formula  method  remark  result
BaO-Al$_2$O$_3$-HfO$_2$ glass (molar ratio 48.5:21.2:30.3)  r2SCAN+rVV10  a learned potential made the glass  harmonic c$_V$ at 100 K 0.169 J/g·K; harmonic c$_V$ at 150 K 0.234 J/g·K; harmonic c$_V$ at 200 K 0.283 J/g·K; harmonic c$_V$ at 250 K 0.321 J/g·K; harmonic c$_V$ at room temperature 0.349 J/g·K; harmonic c$_V$ at 400 K 0.387 J/g·K
Te$_{41}$Se$_{36}$As$_{23}$ glass  r2SCAN+rVV10  a learned potential made the glass  harmonic c$_V$ at 100 K 0.197 J/g·K; harmonic c$_V$ at 150 K 0.224 J/g·K; harmonic c$_V$ at 200 K 0.236 J/g·K; harmonic c$_V$ at 250 K 0.242 J/g·K; harmonic c$_V$ at room temperature 0.246 J/g·K; harmonic c$_V$ at 400 K 0.249 J/g·K
glassy Fe$_{79}$P$_{16}$Si$_5$  DFT (r2SCAN)  a learned potential made the glass  harmonic c$_V$ at 500 K 0.476 J/g·K; harmonic c$_V$ at 600 K 0.481 J/g·K
GeO$_2$-PbO glass (molar ratio 50:50)  r2SCAN+rVV10  a learned potential made the glass  harmonic c$_V$ at 100 K 0.160 J/g·K; harmonic c$_V$ at 150 K 0.210 J/g·K; harmonic c$_V$ at 200 K 0.247 J/g·K; harmonic c$_V$ at 250 K 0.275 J/g·K; harmonic c$_V$ at room temperature 0.296 J/g·K; harmonic c$_V$ at 400 K 0.325 J/g·K
amorphous Co34P25Fe23Ta18  DFT (r2SCAN)  a learned potential made the glass  harmonic c$_V$ at 500 K 0.327 J/g·K; harmonic c$_V$ at 600 K 0.331 J/g·K
Al$_2$O$_3$-TiO$_2$ glass (molar ratio 65.3:34.7)  r2SCAN+rVV10  a learned potential made the glass  harmonic c$_V$ at 100 K 0.217 J/g·K; harmonic c$_V$ at 150 K 0.386 J/g·K; harmonic c$_V$ at 200 K 0.535 J/g·K; harmonic c$_V$ at 250 K 0.656 J/g·K; harmonic c$_V$ at room temperature 0.751 J/g·K; harmonic c$_V$ at 400 K 0.880 J/g·K
Al$_2$O$_3$-SiO$_2$-TiO$_2$ glass (molar ratio 57.5:25.2:17.3)  r2SCAN+rVV10  a learned potential made the glass  harmonic c$_V$ at 500 K 0.977 J/g·K; harmonic c$_V$ at 600 K 1.03 J/g·K
Si$_{0.74}$H$_{0.26}$ glass (1.986 g/cc)  r2SCAN+rVV10  a learned potential made the glass  harmonic c$_V$ at 500 K 0.977 J/g·K; harmonic c$_V$ at 600 K 1.02 J/g·K
glassy Cu$_{64}$La$_{23}$Mg$_{13}$  DFT (r2SCAN)  a learned potential made the glass  harmonic c$_V$ at 500 K 0.324 J/g·K; harmonic c$_V$ at 600 K 0.326 J/g·K
glassy Fe$_{39}$Co$_{31}$B$_{20}$Ta$_{10}$  DFT (r2SCAN)  a learned potential made the glass  harmonic c$_V$ at 100 K 0.190 J/g·K; harmonic c$_V$ at 150 K 0.265 J/g·K; harmonic c$_V$ at 200 K 0.309 J/g·K; harmonic c$_V$ at 250 K 0.338 J/g·K; harmonic c$_V$ at room temperature 0.356 J/g·K; harmonic c$_V$ at 400 K 0.378 J/g·K
Se$_{76}$S$_{14}$Ge$_{10}$ glass  r2SCAN+rVV10  a learned potential made the glass  harmonic c$_V$ at 500 K 0.340 J/g·K; harmonic c$_V$ at 600 K 0.342 J/g·K
C$_{0.91}$H$_{0.09}$ glass (2.639 g/cc)  r2SCAN+rVV10  a learned potential made the glass  harmonic c$_V$ at 100 K 0.0911 J/g·K; harmonic c$_V$ at 150 K 0.222 J/g·K; harmonic c$_V$ at 200 K 0.383 J/g·K; harmonic c$_V$ at 250 K 0.557 J/g·K; harmonic c$_V$ at room temperature 0.729 J/g·K; harmonic c$_V$ at 400 K 1.04 J/g·K
SiO$_2$-MgO glass (molar ratio 69:31)  r2SCAN+rVV10  a learned potential made the glass  harmonic c$_V$ at 100 K 0.274 J/g·K; harmonic c$_V$ at 150 K 0.438 J/g·K; harmonic c$_V$ at 200 K 0.574 J/g·K; harmonic c$_V$ at 250 K 0.686 J/g·K; harmonic c$_V$ at room temperature 0.777 J/g·K; harmonic c$_V$ at 400 K 0.912 J/g·K
Si$_{0.46}$C$_{0.25}$N$_{0.19}$H$_{0.1}$ glass (2.580 g/cc)  r2SCAN+rVV10  a learned potential made the glass  harmonic c$_V$ at 500 K 1.04 J/g·K; harmonic c$_V$ at 600 K 1.11 J/g·K
amorphous Hf85Si15 oxynitride with 42% N  r2SCAN+rVV10  a learned potential made the glass  harmonic c$_V$ at 100 K 0.114 J/g·K; harmonic c$_V$ at 150 K 0.166 J/g·K; harmonic c$_V$ at 200 K 0.208 J/g·K; harmonic c$_V$ at 250 K 0.241 J/g·K; harmonic c$_V$ at room temperature 0.266 J/g·K; harmonic c$_V$ at 400 K 0.300 J/g·K
Si$_{0.58}$Al$_{0.42}$O$_{1.13}$N$_{0.44}$ glass  r2SCAN+rVV10  a learned potential made the glass  harmonic c$_V$ at 100 K 0.219 J/g·K; harmonic c$_V$ at 150 K 0.380 J/g·K; harmonic c$_V$ at 200 K 0.522 J/g·K; harmonic c$_V$ at 250 K 0.642 J/g·K; harmonic c$_V$ at room temperature 0.742 J/g·K; harmonic c$_V$ at 400 K 0.889 J/g·K
Se$_{38}$Sb$_{22}$Ge$_{21}$As$_{19}$ glass  r2SCAN+rVV10  a learned potential made the glass  harmonic c$_V$ at 500 K 0.284 J/g·K; harmonic c$_V$ at 600 K 0.286 J/g·K
ZrO$_2$-HfO$_2$-GeO$_2$ glass (37 mol% HfO$_2$ and 22 mol% GeO$_2$, balance ZrO$_2$)  r2SCAN+rVV10  a learned potential made the glass  harmonic c$_V$ at 500 K 0.438 J/g·K; harmonic c$_V$ at 600 K 0.453 J/g·K
amorphous Ta55Ba19Ge15Si11 oxide  r2SCAN+rVV10  a learned potential made the glass  harmonic c$_V$ at 500 K 0.389 J/g·K; harmonic c$_V$ at 600 K 0.404 J/g·K
Al$_2$O$_3$-SrO-SiO$_2$ glass (molar ratio 47.1:39.7:13.2)  r2SCAN+rVV10  a learned potential made the glass  harmonic c$_V$ at 100 K 0.241 J/g·K; harmonic c$_V$ at 150 K 0.367 J/g·K; harmonic c$_V$ at 200 K 0.471 J/g·K; harmonic c$_V$ at 250 K 0.555 J/g·K; harmonic c$_V$ at room temperature 0.621 J/g·K; harmonic c$_V$ at 400 K 0.714 J/g·K
C$_{56}$B$_{30}$N$_{14}$ glass (2.801 g/cc)  r2SCAN+rVV10  a learned potential made the glass  harmonic c$_V$ at 500 K 1.34 J/g·K; harmonic c$_V$ at 600 K 1.50 J/g·K
amorphous As19S44Se37  r2SCAN+rVV10  a learned potential made the glass  harmonic c$_V$ at 100 K 0.267 J/g·K; harmonic c$_V$ at 150 K 0.328 J/g·K; harmonic c$_V$ at 200 K 0.363 J/g·K; harmonic c$_V$ at 250 K 0.384 J/g·K; harmonic c$_V$ at room temperature 0.398 J/g·K; harmonic c$_V$ at 400 K 0.412 J/g·K
In$_2$O$_3$-Al$_2$O$_3$-SiO$_2$-SnO$_2$ glass (molar ratio 60.7:17.9:10.7:10.7)  r2SCAN+rVV10  a learned potential made the glass  harmonic c$_V$ at 500 K 0.483 J/g·K; harmonic c$_V$ at 600 K 0.499 J/g·K
Se$_{69}$Ge$_{26}$Te$_5$ glass  r2SCAN+rVV10  a learned potential made the glass  harmonic c$_V$ at 500 K 0.306 J/g·K; harmonic c$_V$ at 600 K 0.308 J/g·K